Hydrogen at an interstitial site next to a chlorine atom occupying a carbon lattice site in 4H-silicon carbide (#186) (4H polytype, charge +1, C1 symmetry, local vibrational mode: the 3rd highest of 3, a bend or wag of H across its bond to Si) was studied in DFT (r2SCAN), where its fraction of the mode's kinetic energy localized on the defect's H atom equals 0.93 and its polar angle θ of the displacement relative to c (defect H) equals 22 degrees.